Calculated properties

compound, system, functional, remark, "Al 2p3/2 BE (vs. E_vac of the adsorbate-free surface, one-point calibration to experiment) [eV]"
chlorinated α-Al2O3(0001) slab with a terminal Cl density of 5.1 nm⁻² and a bridging OH density of 5.1 nm⁻², "surface Al atom (bonded to 3 O and Cl, and to N of the adsorbate; 1.9 Å below the adsorbate-free surface's top heavy atom) beside the adsorbed product of the step O-H* + SiH2(NEt2)2 → O-SiH2(NEt2)* + HNEt2, adsorption density 0.73 nm⁻²", r2SCAN ΔSCF on r2SCAN+rVV10 geometries, "its lab check passed, but had no case like this; its calibration, in a metal, may not carry over; the product may have lower forms", 81.04